GGA-PBEsol predicts that HfTi2Ru3Al6 (Imm2) (remark: doubtful) has a hole effective mass (harmonic mean over directions) of 0.583 m_0.
r2SCAN+rVV10+SOC gives SrMgTl2Cl6 (R-3) a hole effective mass (harmonic mean over directions) of 2.555 m_0.